Calculated properties

At the r2SCAN level, intermetallic Ra2PdAu (P21/m, #11) (non-spin-polarized) shows a ΔHf of -0.60 eV per atom.
At the r2SCAN+rVV10 level, trigonal dilithium hexafluorozirconate shows a ΔHf of -3.72 eV per atom.
At the HSE06 level, LaGaBr6 (P2) shows a ΔHf of -1.54 eV per atom.
According to r2SCAN, the molybdenum nickel arsenide MoNi2As3 (P-6m2, #187) has a ΔHf of -0.30 eV per atom.
At the r2SCAN+rVV10 level, the calcium osmium carbide Ca3OsC (Pmmm, #47) shows a ΔHf of 0.06 eV per atom.
According to r2SCAN+rVV10, intermetallic Na2LaPt2 (P-3m1, #164) has a ΔHf of -0.49 eV per atom.
At the r2SCAN level, the magnesium zirconium niobium boride Mg2Zr2Nb3B12 (R-3m, #166) shows a ΔHf of -0.72 eV per atom.
At the r2SCAN+rVV10 level, the zirconium lead carbide Zr9Pb2C8 (R-3m, #166) shows a ΔHf of -0.91 eV per atom.
When SrTiO3 (Pm-3m) is measured, the formation enthalpy is -398.9 kcal/mol. At the r2SCAN level, strontium titanium trioxide (SrTiO3) (R3c, #161) shows a ΔHf of -3.45 eV per atom.
According to r2SCAN, intermetallic LaPdCu4 (F-43m, #216) has a ΔHf of -0.27 eV per atom.
According to r2SCAN+rVV10, SnSiS3 (C2/c, #15) has a ΔHf of -0.55 eV per atom.
At the r2SCAN+rVV10 level, the lithium thallium chloride LiTl3Cl6 (R-3, #148) shows a ΔHf of -1.31 eV per atom.
At the r2SCAN level, intermetallic AcPt2Ga3 (Cmcm, #63) shows a ΔHf of -0.84 eV per atom.
At the r2SCAN level, PtGa4 (P4/mmm) shows a ΔHf of -0.33 eV per atom.
According to r2SCAN+rVV10, the cesium sulfide Cs4S7 (P1, #1) has a ΔHf of -0.92 eV per atom.
According to r2SCAN, the calcium gold sulfide Ca26AuS27 (I4/mmm, #139) has a ΔHf of -2.34 eV per atom.